Fe1 S1 Se1 (010) surface (space group P21/c), thickness t = 13.8 Å
functional: HISS
theoretical smallest direct gap: 3.086 eV